First-principles data

[r²SCAN+rVV10] methylated a-SiO2 slab modeling SiOCH, bearing 2.8 Si-CH3 groups and 1.4 OH groups per nm², reaction O-H* + Ru(tmm)(CO)3 → O-Ru(CO)3(tmm·H)* (Ru(tmm)(CO)3 = tricarbonyl(trimethylenemethane)ruthenium) at a full inhibitor layer of butyltrihydroxysilane (bound by Si(nBu)(OH)3 → SiC4H11O3* + H*; 2.8 per nm²), less one molecule per cell,, simulation cell cross-section 1.45 nm² (remark: not checked against measurements; a higher saddle may lie on the way; a surface atom is drawn up, over an unknown barrier; an unconfirmed saddle; one patch of a glass that a learned potential made; the slab may have a lower form): transition-state energy relative to the separated reactants = 0.97 eV, reaction barrier from the adsorbed state = 1.79 eV, increase in TS energy caused by the inhibitor, relative to the uninhibited surface, each at its best site = 0.52 eV
[HSE06-D3(BJ)//r²SCAN+rVV10] hydroxylated m-ZrO2(-111), bridging OH coverage 4.5 nm⁻², reaction SiMe2(NMe2)2 → SiMe2(NMe2)* + NMe2* (SiMe2(NMe2)2 = bis(dimethylamino)dimethylsilane), simulation cell cross-section 1.33 nm² (remark: r2SCAN+rVV10 missed its lab check on barriers; a lower path may exist): transition-state energy relative to the separated reactants = -0.02 eV
[r²SCAN+rVV10] pristine Co(0001), reaction Ru(EtCp)2 → C14H17Ru* + H* (by C-H scission; Ru(EtCp)2 = bis(ethylcyclopentadienyl)ruthenium), simulation cell cross-section 0.84 nm² (remark: this method missed its lab check on barriers; crowded by its periodic images; the saddle may be that of another motion): transition-state energy relative to the separated reactants = -0.61 eV
[rev-vdW-DF2//r²SCAN+rVV10] amorphous Al2O3 surface bearing 7.2 OH groups per nm², reaction O-[C3H9Si]* + GaCl3 → O-GaCl2* + [C3H9Si]Cl at a full inhibitor layer of (dimethylamino)trimethylsilane (bound by SiMe3(NMe2) + H* → SiC3H9* + C2H7N; 2.7 per nm²), less one molecule per cell,, simulation cell cross-section 1.11 nm² (remark: not checked against measurements; one patch of a glass that a learned potential made; the slab has a lower form): transition-state energy relative to the separated reactants = -0.01 eV, reaction barrier from the adsorbed state = 1.91 eV, energy change of reaction from isolated reactants to adsorbed products = -0.29 eV, ΔEr for non-interacting reactants going to non-interacting products = -0.04 eV
[rev-vdW-DF2//r²SCAN+rVV10] OH-covered wurtzite CoO(0001) (5.7 bridging OH/nm²) as a model for the native oxide on Co, reaction [C5H7O2]* + Hf(NMe2)4 → NMe2* + [C5H7O2]Hf(NMe2)3* (Hf(NMe2)4 = tetrakis(dimethylamido)hafnium) at a full inhibitor layer of acetylacetone (enol) (bound by Hacac + OH* → C5H7O2* + H2O; 2.8 per nm²), simulation cell cross-section 1.40 nm² (remark: not checked against measurements; a higher saddle may lie on the way; an unconfirmed saddle; other bonds change too; this method nearly closes the oxide's gap): transition-state energy relative to the separated reactants = 2.71 eV, reaction barrier from the adsorbed state = 3.34 eV
[rev-vdW-DF2//r²SCAN+rVV10] bare W(110), reaction [C5H7O2]* + Mo(NMe2)4 → NMe2* + [C5H7O2]Mo(NMe2)3* (Mo(NMe2)4 = tetrakis(dimethylamido)molybdenum) at a full inhibitor layer of acetylacetone (enol) (bound by Hacac → C5H7O2* + ½ H2; 2.7 per nm²), less one molecule per cell,, 1.48 nm² cell (remark: not checked against measurements; from a constrained structure, not a true saddle): transition-state energy relative to the separated reactants = 1.61 eV
[optB88-vdW//r²SCAN+rVV10] pristine Ru(0001), reaction [C5H14NSi]* + Hf(MeCp)2Me(OMe) → Me* + [C5H14NSi]Hf(MeCp)2(OMe)* (Hf(MeCp)2Me(OMe) = methoxo(methyl)bis(methylcyclopentadienyl)hafnium) at a full inhibitor layer of (dimethylamino)trimethylsilane (bound by SiMe3(NMe2) → SiC5H14N* + ½ H2; 1.9 per nm²), simulation cell cross-section 1.57 nm² (remark: not checked against measurements; from a constrained structure, not a true saddle): transition-state energy relative to the separated reactants = 1.59 eV, reaction barrier from the adsorbed state = 2.43 eV
[optB88-vdW//r²SCAN+rVV10] pristine Cu(111), reaction HfCp(NMe2)3 → C11H22HfN3* + H* (by C-H scission; HfCp(NMe2)3 = (cyclopentadienyl)tris(dimethylamido)hafnium) at a full inhibitor layer of hexafluoroacetylacetone (enol) (bound by Hhfac → C5HO2F6* + ½ H2; 2.7 per nm²), simulation cell cross-section 1.48 nm² (remark: not checked against measurements; an unconfirmed saddle; the inhibitors move aside, over an unknown barrier): transition-state energy relative to the separated reactants = 0.51 eV, reaction barrier from the adsorbed state = 1.36 eV, increase in TS energy caused by the inhibitor, relative to the uninhibited surface, each at its best site = 1.05 eV